First-principles data

Cd2CuGaS4 (#8) by r²SCAN → lattice thermal conductivity along a at 300 K by the Boltzmann equation in r2SCAN 2.32 W/(m K), lattice thermal conductivity along b at 300 K by the Boltzmann equation in r2SCAN 3.05 W/(m K), lattice thermal conductivity along c at 300 K by the Boltzmann equation in r2SCAN 1.89 W/(m K), free path beyond which half of the heat is carried at 300 K by the Boltzmann equation in r2SCAN 47.9 nm, mean lattice thermal conductivity with one isotope of each element at 300 K by the Boltzmann equation in r2SCAN 2.49 W/(m K), share of the heat-carrying phonons' scattering that is by four-phonon collisions at 300 K by the Boltzmann equation in r2SCAN 22.4 %
MnPRb (#129) by r2SCAN+rVV10 (remark: without scattering by spins) → lattice thermal conductivity along a at 300 K by the Boltzmann equation in r2SCAN 7.87 W/(m K), lattice thermal conductivity along b at 300 K by the Boltzmann equation in r2SCAN 7.87 W/(m K), lattice thermal conductivity along c at 300 K by the Boltzmann equation in r2SCAN 1.82 W/(m K), mean lattice thermal conductivity with one isotope of each element at 300 K by the Boltzmann equation in r2SCAN 5.90 W/(m K), lattice thermal conductivity in its best direction at 300 K by the Boltzmann equation in r2SCAN 7.87 W/(m K)
As4CdIn2Si (#121) by r2SCAN+rVV10 → lattice thermal conductivity along a at 300 K by the Boltzmann equation in r2SCAN 8.91 W/(m K), lattice thermal conductivity along b at 300 K by the Boltzmann equation in r2SCAN 8.91 W/(m K), lattice thermal conductivity along c at 300 K by the Boltzmann equation in r2SCAN 7.85 W/(m K), free path beyond which half of the heat is carried at 300 K by the Boltzmann equation in r2SCAN 185.8 nm, mean lattice thermal conductivity with one isotope of each element at 300 K by the Boltzmann equation in r2SCAN 8.63 W/(m K), share of the heat-carrying phonons' scattering that is by four-phonon collisions at 300 K by the Boltzmann equation in r2SCAN 15.5 %
O6RbTe2 (#186) by r²SCAN → lattice thermal conductivity along a at 300 K by the Boltzmann equation in r2SCAN 1.45 W/(m K), lattice thermal conductivity along b at 300 K by the Boltzmann equation in r2SCAN 1.45 W/(m K), lattice thermal conductivity along c at 300 K by the Boltzmann equation in r2SCAN 0.67 W/(m K), free path beyond which half of the heat is carried at 300 K by the Boltzmann equation in r2SCAN 3.9 nm, mean lattice thermal conductivity with one isotope of each element at 300 K by the Boltzmann equation in r2SCAN 1.21 W/(m K), share of the heat-carrying phonons' scattering that is by four-phonon collisions at 300 K by the Boltzmann equation in r2SCAN 20.9 %
InI3 (Fddd) by r²SCAN → lattice thermal conductivity along a at 300 K by the Boltzmann equation in r2SCAN 0.46 W/(m K), lattice thermal conductivity along b at 300 K by the Boltzmann equation in r2SCAN 0.71 W/(m K), lattice thermal conductivity along c at 300 K by the Boltzmann equation in r2SCAN 0.77 W/(m K), free path beyond which half of the heat is carried at 300 K by the Boltzmann equation in r2SCAN 16.6 nm, mean lattice thermal conductivity with one isotope of each element at 300 K by the Boltzmann equation in r2SCAN 0.65 W/(m K), share of the heat-carrying phonons' scattering that is by four-phonon collisions at 300 K by the Boltzmann equation in r2SCAN 11.2 %
B4C (#8) by r²SCAN → lattice thermal conductivity along a at 300 K by the Boltzmann equation in r2SCAN 148.56 W/(m K), lattice thermal conductivity along b at 300 K by the Boltzmann equation in r2SCAN 152.75 W/(m K), lattice thermal conductivity along c at 300 K by the Boltzmann equation in r2SCAN 152.26 W/(m K), free path beyond which half of the heat is carried at 300 K by the Boltzmann equation in r2SCAN 393.8 nm, mean lattice thermal conductivity with one isotope of each element at 300 K by the Boltzmann equation in r2SCAN 176.29 W/(m K), share of the heat-carrying phonons' scattering that is by four-phonon collisions at 300 K by the Boltzmann equation in r2SCAN 0.8 % [expt.: B4C (trigonal, R-3m): thermal conductivity = 29 W/(m K)]
orthorhombic MoO3 by r2SCAN+rVV10 → lattice thermal conductivity along a at 300 K by the Boltzmann equation in r2SCAN 2.29 W/(m K), lattice thermal conductivity along b at 300 K by the Boltzmann equation in r2SCAN 12.27 W/(m K), lattice thermal conductivity along c at 300 K by the Boltzmann equation in r2SCAN 9.84 W/(m K), free path beyond which half of the heat is carried at 300 K by the Boltzmann equation in r2SCAN 15.2 nm, mean lattice thermal conductivity with one isotope of each element at 300 K by the Boltzmann equation in r2SCAN 8.23 W/(m K), share of the heat-carrying phonons' scattering that is by four-phonon collisions at 300 K by the Boltzmann equation in r2SCAN 10.7 %
AsGe2Si (#166) by r2SCAN+D4 → lattice thermal conductivity along a at 300 K by the Boltzmann equation in r2SCAN 46.29 W/(m K), lattice thermal conductivity along b at 300 K by the Boltzmann equation in r2SCAN 46.29 W/(m K), lattice thermal conductivity along c at 300 K by the Boltzmann equation in r2SCAN 3.64 W/(m K), share of the heat-carrying phonons' scattering that is by four-phonon collisions at 300 K by the Boltzmann equation in r2SCAN 8.0 %, free path beyond which half of the heat is carried at 300 K by the Boltzmann equation in r2SCAN 131.8 nm, mean lattice thermal conductivity with one isotope of each element at 300 K by the Boltzmann equation in r2SCAN 34.77 W/(m K)
pyrochlore Ca2O7Ta2 by r²SCAN → lattice thermal conductivity along a at 300 K by the Boltzmann equation in r2SCAN 3.25 W/(m K), lattice thermal conductivity along b at 300 K by the Boltzmann equation in r2SCAN 3.25 W/(m K), lattice thermal conductivity along c at 300 K by the Boltzmann equation in r2SCAN 3.25 W/(m K), free path beyond which half of the heat is carried at 300 K by the Boltzmann equation in r2SCAN 12.3 nm, mean lattice thermal conductivity with one isotope of each element at 300 K by the Boltzmann equation in r2SCAN 3.27 W/(m K), share of the heat-carrying phonons' scattering that is by four-phonon collisions at 300 K by the Boltzmann equation in r2SCAN 18.5 %
AlO4Sb (#60) by r²SCAN → lattice thermal conductivity along a at 300 K by the Boltzmann equation in r2SCAN 38.99 W/(m K), lattice thermal conductivity along b at 300 K by the Boltzmann equation in r2SCAN 23.36 W/(m K), lattice thermal conductivity along c at 300 K by the Boltzmann equation in r2SCAN 32.06 W/(m K), free path beyond which half of the heat is carried at 300 K by the Boltzmann equation in r2SCAN 103.6 nm, mean lattice thermal conductivity with one isotope of each element at 300 K by the Boltzmann equation in r2SCAN 31.91 W/(m K), share of the heat-carrying phonons' scattering that is by four-phonon collisions at 300 K by the Boltzmann equation in r2SCAN 1.5 %
O5Pt2Zn (#9) by r²SCAN → lattice thermal conductivity along a at 300 K by the Boltzmann equation in r2SCAN 10.24 W/(m K), lattice thermal conductivity along b at 300 K by the Boltzmann equation in r2SCAN 12.29 W/(m K), lattice thermal conductivity along c at 300 K by the Boltzmann equation in r2SCAN 13.42 W/(m K), free path beyond which half of the heat is carried at 300 K by the Boltzmann equation in r2SCAN 123.7 nm, mean lattice thermal conductivity with one isotope of each element at 300 K by the Boltzmann equation in r2SCAN 12.43 W/(m K), share of the heat-carrying phonons' scattering that is by four-phonon collisions at 300 K by the Boltzmann equation in r2SCAN 7.2 %
Ga2PSb (#122) by r²SCAN → lattice thermal conductivity along a at 300 K by the Boltzmann equation in r2SCAN 28.50 W/(m K), lattice thermal conductivity along b at 300 K by the Boltzmann equation in r2SCAN 28.50 W/(m K), lattice thermal conductivity along c at 300 K by the Boltzmann equation in r2SCAN 25.46 W/(m K), free path beyond which half of the heat is carried at 300 K by the Boltzmann equation in r2SCAN 295.4 nm, mean lattice thermal conductivity with one isotope of each element at 300 K by the Boltzmann equation in r2SCAN 28.59 W/(m K), share of the heat-carrying phonons' scattering that is by four-phonon collisions at 300 K by the Boltzmann equation in r2SCAN 13.5 %